Computed values

free-standing Hf0.5Zr0.5O2 slab (parent phase: polar orthorhombic Pca21, orientation: (101), cation layers: 8), polarization along the c axis, alternating Hf/Zr layers, coverage of 3 HCl per 37 Å² on each surface by r²SCAN+rVV10 (remark: not checked against measurements; it may have no barrier to the lower form; only metastable) → layer-averaged bond length for cation layer 7 (layer 1 at the positive polar face) 2.137 angstrom, layer-averaged bond length for cation layer 8 (layer 1 at the positive polar face) 2.234 angstrom